* AlOCl on MoO3: HSE06 with r2SCAN's spin-orbit shift theoretical band gap of the bottom layer 3.04 eV, theoretical band gap of the top layer 7.51 eV
* 1L-SnSe₂/1L-SnS: HSE06 with r2SCAN's spin-orbit shift (remark: unreliable, as it has next to no gap) theoretical band gap of the bottom layer 2.13 eV, theoretical band gap of the top layer 1.45 eV
* 1L-ScOBr/1L-SnS₂: HSE06 with r2SCAN's spin-orbit shift theoretical band gap of the bottom layer 2.46 eV, theoretical band gap of the top layer 4.83 eV
* 1L-W₀.₂₅Mo₀.₇₅Te₂/1L-WSTe: HSE06 with r2SCAN's spin-orbit shift theoretical band gap of the bottom layer 1.65 eV, theoretical band gap of the top layer 1.33 eV
* PtSeS on PdS2: HSE06 with r2SCAN's spin-orbit shift theoretical band gap of the bottom layer 2.21 eV, theoretical band gap of the top layer 2.11 eV
* phosphorene on ZrSeS: HSE06 with r2SCAN's spin-orbit shift theoretical band gap of the bottom layer 1.38 eV, theoretical band gap of the top layer 1.55 eV
* 1L-MoTe₂/1L-WSi₂N₄: HSE06 with r2SCAN's spin-orbit shift theoretical band gap of the bottom layer 2.73 eV, theoretical band gap of the top layer 1.37 eV
* 1L-Mg(OH)₂/1L-MoSTe: HSE06 with r2SCAN's spin-orbit shift theoretical band gap of the bottom layer 1.49 eV, theoretical band gap of the top layer 4.69 eV
* 1L-W₀.₅Mo₀.₅S₂/1L-PtSSe: HSE06 with r2SCAN's spin-orbit shift theoretical band gap of the bottom layer 2.11 eV, theoretical band gap of the top layer 2.05 eV
* ZrSSe on MoTe2: HSE06 with r2SCAN's spin-orbit shift (remark: unreliable, as it has next to no gap) theoretical band gap of the bottom layer 1.37 eV, theoretical band gap of the top layer 1.38 eV
* 1L-ZrNI/1L-W₀.₂₅Mo₀.₇₅S₂: HSE06 with r2SCAN's spin-orbit shift theoretical band gap of the bottom layer 2.06 eV, theoretical band gap of the top layer 1.17 eV
* 1L-ZrSe₃/1L-In2Se3-tet: HSE06 with r2SCAN's spin-orbit shift theoretical band gap of the bottom layer 1.50 eV, theoretical band gap of the top layer 1.22 eV
* 1L-MgAl₂S₄/1L-PtSe₂: HSE06 with r2SCAN's spin-orbit shift theoretical band gap of the bottom layer 1.74 eV, theoretical band gap of the top layer 3.02 eV
* 1L-WTeS/1L-PdS₂: HSE06 with r2SCAN's spin-orbit shift theoretical band gap of the bottom layer 2.21 eV, theoretical band gap of the top layer 1.65 eV
* 1L-MoSi₂N₄/1L-Bi₂Se₃: HSE06 with r2SCAN's spin-orbit shift theoretical band gap of the bottom layer 0.915 eV, theoretical band gap of the top layer 2.40 eV
* 1L-MoTe₂/1L-Sb₂Te₃: HSE06 with r2SCAN's spin-orbit shift theoretical band gap of the bottom layer 0.718 eV, theoretical band gap of the top layer 1.37 eV
* 1L-PtSeS/1L-WSSe: HSE06 with r2SCAN's spin-orbit shift theoretical band gap of the bottom layer 1.90 eV, theoretical band gap of the top layer 2.11 eV
* 1L-WSeTe/1L-InSe: HSE06 with r2SCAN's spin-orbit shift theoretical band gap of the bottom layer 2.39 eV, theoretical band gap of the top layer 1.49 eV
* 1L-WSi₂N₄/1L-PtSTe: HSE06 with r2SCAN's spin-orbit shift theoretical band gap of the bottom layer 1.23 eV, theoretical band gap of the top layer 2.73 eV
* MoSeTe on ZrS2: HSE06 with r2SCAN's spin-orbit shift (remark: unreliable, as it has next to no gap) theoretical band gap of the bottom layer 1.98 eV, theoretical band gap of the top layer 1.59 eV
* SnO on arsenene: HSE06 with r2SCAN's spin-orbit shift theoretical band gap of the bottom layer 2.12 eV, theoretical band gap of the top layer 3.96 eV
* 1L-PtTe₂/1L-HfNI: HSE06 with r2SCAN's spin-orbit shift theoretical band gap of the bottom layer 1.37 eV, theoretical band gap of the top layer 0.646 eV
* 1L-SnSe/1L-SnSe₂: HSE06 with r2SCAN's spin-orbit shift (remark: unreliable, as it has next to no gap) theoretical band gap of the bottom layer 1.45 eV, theoretical band gap of the top layer 1.51 eV
* 1L-ScOBr/1L-HfS₃: HSE06 with r2SCAN's spin-orbit shift theoretical band gap of the bottom layer 1.94 eV, theoretical band gap of the top layer 4.83 eV